r2SCAN+rVV10 run on Cs2HgO2 in I4/mmm finished: Brillouin figure (n⁷p²/ρv)_max = 284 10⁻⁹ m² s/kg, pressure derivative of the average refractive index (dn/dP) = 21.04 10⁻³ per GPa, highest photoelastic stress coefficient = 27.55 per TPa, maximum M2 (longitudinal acoustic mode) = 31.44 10⁻¹⁵ s³/kg
r2SCAN+rVV10 run on ScVO₂(SeO₃)₂ in P2₁/c finished: Brillouin figure (n⁷p²/ρv)_max = 483.6 10⁻⁹ m² s/kg, pressure derivative of the average refractive index (dn/dP) = 20.50 10⁻³ per GPa, highest photoelastic stress coefficient = 9.36 per TPa, maximum M2 (longitudinal acoustic mode) = 13.3 10⁻¹⁵ s³/kg
r2SCAN+rVV10 run on Rb2Bi2S3F2 in C2/m finished: Brillouin figure (n⁷p²/ρv)_max = 1650.4 10⁻⁹ m² s/kg, pressure derivative of the average refractive index (dn/dP) = 21.30 10⁻³ per GPa, highest photoelastic stress coefficient = 61.4 per TPa, maximum M2 (longitudinal acoustic mode) = 47.94 10⁻¹⁵ s³/kg
r2SCAN+rVV10 run on K₃Ag₃Sb₂ in R-3m finished: Brillouin figure (n⁷p²/ρv)_max = 3433 10⁻⁹ m² s/kg, pressure derivative of the average refractive index (dn/dP) = 67.54 10⁻³ per GPa, highest photoelastic stress coefficient = 43.99 per TPa, maximum M2 (longitudinal acoustic mode) = 189.09 10⁻¹⁵ s³/kg
r2SCAN+rVV10 run on Ba₂AsCl in I4₁/amd finished: Brillouin figure (n⁷p²/ρv)_max = 3109 10⁻⁹ m² s/kg, pressure derivative of the average refractive index (dn/dP) = 65.16 10⁻³ per GPa, highest photoelastic stress coefficient = 35.73 per TPa, maximum M2 (longitudinal acoustic mode) = 263.44 10⁻¹⁵ s³/kg
r2SCAN+rVV10 run on RbCaAs in P4/nmm finished: Brillouin figure (n⁷p²/ρv)_max = 28.4 10⁻⁹ m² s/kg, pressure derivative of the average refractive index (dn/dP) = -3.55 10⁻³ per GPa, highest photoelastic stress coefficient = 21.4 per TPa, maximum M2 (longitudinal acoustic mode) = 10.17 10⁻¹⁵ s³/kg
r2SCAN+rVV10 run on beta-KBiSe₂ finished: Brillouin figure (n⁷p²/ρv)_max = 759 10⁻⁹ m² s/kg, pressure derivative of the average refractive index (dn/dP) = 6.24 10⁻³ per GPa, highest photoelastic stress coefficient = 51.02 per TPa, maximum M2 (longitudinal acoustic mode) = 29.24 10⁻¹⁵ s³/kg
r2SCAN+rVV10 run on K₂Cd(SeO₄)₂·2H₂O in P-1 finished: Brillouin figure (n⁷p²/ρv)_max = 124.9 10⁻⁹ m² s/kg, pressure derivative of the average refractive index (dn/dP) = 12.18 10⁻³ per GPa, highest photoelastic stress coefficient = 6.86 per TPa, maximum M2 (longitudinal acoustic mode) = 5.90 10⁻¹⁵ s³/kg
r2SCAN+rVV10 run on Ba2SrIn2O6 in I4/mmm finished: Brillouin figure (n⁷p²/ρv)_max = 103 10⁻⁹ m² s/kg, pressure derivative of the average refractive index (dn/dP) = -0.73 10⁻³ per GPa, highest photoelastic stress coefficient = 2.38 per TPa, maximum M2 (longitudinal acoustic mode) = 1.99 10⁻¹⁵ s³/kg
r2SCAN+rVV10 run on Na₃H₃Se₂S in P2₁/m finished: Brillouin figure (n⁷p²/ρv)_max = 491.3 10⁻⁹ m² s/kg, pressure derivative of the average refractive index (dn/dP) = 22.15 10⁻³ per GPa, highest photoelastic stress coefficient = 76.9 per TPa, maximum M2 (longitudinal acoustic mode) = 25.83 10⁻¹⁵ s³/kg
r2SCAN+rVV10 run on Zn(NO₃)₂ in R3 finished: Brillouin figure (n⁷p²/ρv)_max = 218.8 10⁻⁹ m² s/kg, pressure derivative of the average refractive index (dn/dP) = 11.70 10⁻³ per GPa, highest photoelastic stress coefficient = 25.5 per TPa, maximum M2 (longitudinal acoustic mode) = 8.28 10⁻¹⁵ s³/kg
r2SCAN+rVV10 run on Cs3Ca2Br7 in I4/mmm finished: Brillouin figure (n⁷p²/ρv)_max = 248 10⁻⁹ m² s/kg, pressure derivative of the average refractive index (dn/dP) = 25.46 10⁻³ per GPa, maximum M2 (longitudinal acoustic mode) = 18.88 10⁻¹⁵ s³/kg
r2SCAN+rVV10 run on K₂PdI₄ in P4/mmm finished: Brillouin figure (n⁷p²/ρv)_max = 2473.4 10⁻⁹ m² s/kg, pressure derivative of the average refractive index (dn/dP) = 74.55 10⁻³ per GPa, highest photoelastic stress coefficient = 67.8 per TPa, maximum M2 (longitudinal acoustic mode) = 242.9 10⁻¹⁵ s³/kg
r2SCAN+rVV10 run on Tl₂Ba₃I₈ in P1 finished: Brillouin figure (n⁷p²/ρv)_max = 928.4 10⁻⁹ m² s/kg, pressure derivative of the average refractive index (dn/dP) = 51.15 10⁻³ per GPa, highest photoelastic stress coefficient = 26.06 per TPa, maximum M2 (longitudinal acoustic mode) = 101 10⁻¹⁵ s³/kg